DFT-r2SCAN gives rhombohedral In2 Mg2 Pd3 (space group R$\bar{3}$m, #166) a free-carrier plasma energy without interband screening of 5.82 eV, a lowest principal unscreened plasma frequency of 4.06 eV, a lowest bulk plasmon energy of 11.62 eV, a plasmonic quality factor −ε$_{1}$/ε$_{2}$ at 633 nm of 1.3, a total solar absorptance of an opaque surface of 28 % and a VLT (10 nm film) of 43 %.
DFT-r2SCAN predicts that ScAg8Al4 (space group I4/mmm) has a free-carrier plasma energy without interband screening of 4.58 eV, a lowest principal unscreened plasma frequency of 4.50 eV, a lowest bulk plasmon energy of 10.04 eV, a plasmonic quality factor −ε$_{1}$/ε$_{2}$ at 633 nm of 0.37, a total solar absorptance of an opaque surface of 35 % and a VLT (10 nm film) of 28 %.
DFT-r2SCAN predicts that ZrNiAl-type YPdAl has a free-carrier plasma energy without interband screening of 3.92 eV, a lowest principal unscreened plasma frequency of 3.13 eV, a lowest bulk plasmon energy of 13.72 eV, a plasmonic quality factor −ε$_{1}$/ε$_{2}$ at 633 nm of 0.14, a total solar absorptance of an opaque surface of 41 % and a VLT (10 nm film) of 33 %.
DFT-r2SCAN predicts that orthorhombic La1 Ni1 Rh1 (space group Imma, #74) has a free-carrier plasma energy without interband screening of 3.44 eV, a lowest principal unscreened plasma frequency of 3.05 eV, a lowest bulk plasmon energy of 10.69 eV, a plasmonic quality factor −ε$_{1}$/ε$_{2}$ at 633 nm of 0.11, a total solar absorptance of an opaque surface of 41 % and a VLT (10 nm film) of 22 %.
DFT-r2SCAN predicts that Nb$_{2}$CuC MAX phase has a free-carrier plasma energy without interband screening of 4.26 eV, a lowest principal unscreened plasma frequency of 3.88 eV, a lowest bulk plasmon energy of 17.98 eV, a total solar absorptance of an opaque surface of 45 %, a VLT (10 nm film) of 26 % and a width of the energy range where the principal components of Re ε differ in sign of 0.00 eV.
DFT-r2SCAN predicts that cubic Ca3 Mg1 (space group Pm$\bar{3}$m, #221) has a free-carrier plasma energy without interband screening of 3.94 eV, a lowest bulk plasmon energy of 9.01 eV, a plasmonic quality factor −ε$_{1}$/ε$_{2}$ at 633 nm of 2.1, a total solar absorptance of an opaque surface of 25 %, a VLT (10 nm film) of 61 % and a mean imaginary part of the interband dielectric function from 800 to 2500 nm of 29.
DFT-r2SCAN predicts that MgCu4Sn-type PrMgNi$_{4}$ has a free-carrier plasma energy without interband screening of 3.29 eV, a lowest bulk plasmon energy of 10.79 eV, a plasmonic quality factor −ε$_{1}$/ε$_{2}$ at 633 nm of 0.54, a total solar absorptance of an opaque surface of 39 %, a VLT (10 nm film) of 28 % and a mean imaginary part of the interband dielectric function from 800 to 2500 nm of 49.
DFT-r2SCAN predicts that Ta2Nb3W2 (space group C2/m) has a free-carrier plasma energy without interband screening of 6.38 eV, a lowest principal unscreened plasma frequency of 6.02 eV, a lowest bulk plasmon energy of 14.22 eV, a plasmonic quality factor −ε$_{1}$/ε$_{2}$ at 633 nm of 0.08, a total solar absorptance of an opaque surface of 34 % and a VLT (10 nm film) of 21 %.
r2SCAN+rVV10 predicts that hexagonal Au1 Po1 Rb3 (space group P6$_{3}$/m, #176) has a free-carrier plasma energy without interband screening of 2.31 eV, a lowest principal unscreened plasma frequency of 0.75 eV, a lowest bulk plasmon energy of 1.92 eV, a width of the transparency window above the plasmon of 0.86 eV, a total solar absorptance of an opaque surface of 70 % and a VLT (10 nm film) of 87 %.
DFT-r2SCAN gives tetragonal Ag1 Fe2 Pd3 (space group P4/mmm, #123) a free-carrier plasma energy without interband screening of 6.36 eV, a lowest principal unscreened plasma frequency of 5.92 eV, a plasmonic quality factor −ε$_{1}$/ε$_{2}$ at 633 nm of 0.33, a total solar absorptance of an opaque surface of 34 %, a VLT (10 nm film) of 23 % and a width of the energy range where the principal components of Re ε differ in sign of 0.00 eV.
r2SCAN+rVV10 gives CaMg3Bi3 (space group R-3) a free-carrier plasma energy without interband screening of 2.41 eV, a lowest principal unscreened plasma frequency of 2.25 eV, a lowest bulk plasmon energy of 12.44 eV, a total solar absorptance of an opaque surface of 67 %, a VLT (10 nm film) of 70 % and a width of the energy range where the principal components of Re ε differ in sign of 0.00 eV.
DFT-r2SCAN predicts that rhombohedral Al1 La2 Mg3 (space group R$\bar{3}$m, #166) has a free-carrier plasma energy without interband screening of 3.74 eV, a lowest principal unscreened plasma frequency of 3.29 eV, a lowest bulk plasmon energy of 11.39 eV, a plasmonic quality factor −ε$_{1}$/ε$_{2}$ at 633 nm of 0.51, a total solar absorptance of an opaque surface of 34 % and a VLT (10 nm film) of 23 %.